Computed values

Formula & Space group & Case & Functional & Result \\
\hline
Ti-W compound Ti2W & #164 & - & r²SCAN & computed energy band gap 0.00 eV \\
Ti6MoCo5 & Immm & - & Meep, on r2SCAN & image contrast of the mask's dense lines 91.9 %; mask-induced best-focus difference between two pitches 14.5 nm \\
InOF & Fddd & - & r²SCAN & magnetic moment per atom 0.00 μ_B/atom \\
Sr2ZnO3 & C2/c & - & DD-r2SCANH with spin-orbit coupling & DD-r²SCANH direct–fundamental gap difference Eg,dir − Eg 0.00 eV \\
gamma-CoV2O6 & P-1 & - & r2SCAN+U & crystal density 4.28 g/cc; decomposition energy ΔEd (compound minus competing phases) -2 meV/atom \\
mercury zinc sulfide (Hg2ZnS3) & #36 & - & PBEsol, with the gap widened to HSE06's & ion-clamped dielectric constant (Eg increased to the HSE06 value) 6.9; static dielectric constant with the band gap corrected to the HSE06 value 14.5 \\
NbVGeC & P63mc & spin-orbit: if heavy & phonons alone in r2SCAN, at 300 K & phonon-limited electrical resistivity at 300 K 30.36 micro-ohm cm; r2SCAN electron mean free path at 300 K, including any spin-orbit correction 5.1 nm \\
Pa-Sc-Ru compound PaSc3Ru3 & #148 & - & Meep, on r2SCAN & 365 nm extinction ratio as a wire-grid polarizer 36.4 dB; wire grid polarizer transmission (365 nm) 65 % \\